[r²SCAN+rVV10] one NO molecule on freestanding O-doped porous monolayer h-BN (one N and the three adjacent atoms removed, O substituting for the 6 rim atoms), at the transition state for permeation: theoretical E_gap(Γ) for a sheet supercell of 68 atoms = 0.95 eV
[HSE06-D3(BJ) on r²SCAN+rVV10 geometries] one Ar atom on free-standing monolayer h-BN with a four-atom hole (one N and its three neighbours) whose 6 rim atoms each carry one H, in the physisorbed state: theoretical E_gap(Γ) for a sheet supercell of 74 atoms = 5.52 eV
[HSE06-D3(BJ) on r²SCAN+rVV10 geometries] one Ne atom on free-standing monolayer h-BN with a four-atom hole (one N and its three neighbours) whose 6 rim atoms each carry one H, at the transition state for passing through: theoretical E_gap(Γ) for a sheet supercell of 74 atoms = 5.55 eV
[HSE06-D3(BJ) on r²SCAN+rVV10 geometries] single CH4 molecule interacting with a perfect freestanding hexagonal SiO2 bilayer, at the transition state for permeation: theoretical E_gap(Γ) for a sheet supercell of 84 atoms = 7.41 eV
[HSE06-D3(BJ) on r²SCAN+rVV10 geometries] one H2O molecule on free-standing monolayer 1H-WSe2 with two Se vacancies, one in each face and as close as they can be, dissociated and chemisorbed (remark: one such state, which may not be the lowest): theoretical E_gap(Γ) for a sheet supercell of 79 atoms = 1.59 eV
[HSE06-D3(BJ) on r²SCAN+rVV10 geometries] one Ne atom on free-standing pristine monolayer 1T-PtSe2, at the transition state for passing through (remark: bonds of the sheet break open): theoretical E_gap(Γ) for a sheet supercell of 48 atoms = 0.99 eV
[r²SCAN+rVV10] one B atom on free-standing monolayer h-BN with a single N vacancy, the relaxed defect's two sides differ, and one is called the upper, where it lands from above: theoretical E_gap(Γ) for a sheet supercell of 71 atoms = 1.83 eV
[HSE06-D3(BJ) on r²SCAN+rVV10 geometries] single carbon atom on a suspended single-layer 1H-WS2 membrane with one sulfur atom missing from its upper side, where it lands from above: theoretical E_gap(Γ) for a sheet supercell of 80 atoms = 1.40 eV
[r²SCAN+rVV10] free-standing h-BN monolayer with one N vacancy and one He atom on its surface, the relaxed defect's two sides differ, and one is called the upper, in its physisorption well on the upper side: theoretical E_gap(Γ) for a sheet supercell of 71 atoms = 1.53 eV
[HSE06-D3(BJ) on r²SCAN+rVV10 geometries] one He atom on free-standing monolayer 1H-MoS2 with one Mo vacancy, in its well within the opening: theoretical E_gap(Γ) for a sheet supercell of 80 atoms = 0.97 eV
[HSE06-D3(BJ) on r²SCAN+rVV10 geometries] single He atom on freestanding pristine hexagonal 2L-SiO2, in its well within the opening: theoretical E_gap(Γ) for a sheet supercell of 84 atoms = 7.40 eV